First-principles data

## Ru(0001) (clean surface), N atom (in C2H6N; bonded to 2 C, and to 2 Ru of the surface; one of 2 alike) of the adsorbed product of the step Ti(NMe2)3* → Ti(NMe2)2* + NMe2* (earlier: Ti(NMe2)4 dissociates at its bond to NMe2), coverage = 0.99/nm2
PBEsol ΔSCF on r2SCAN+rVV10 geometries results
remark: its lab check passed, but had no case like this; the product may have lower forms
Fermi-referenced N 1s XPS binding energy calibrated to a single measured peak: 398.72 eV

## α-cristobalite SiO2(101) with 4.9 single silanols per nm², N atom (in C7H12NZr; bonded to 2 C and Zr) of the adsorbed product of the step O-Zr(C5H5)(NMe2)2* → O-ZrH(C5H5)(NMe2)* + MeN=CH2 (earlier: ZrCp(NMe2)3 binds at O-H and loses NMe2 as HNMe2), coverage 0.61 per nm²
HSE06 ΔSCF on r2SCAN+rVV10 geometries results
remark: its lab check passed, but had no case like this; the product may have lower forms
N 1s core-level binding energy (CLBE, from the surface's pre-adsorption vacuum level, aligned to one measured peak): 403.62 eV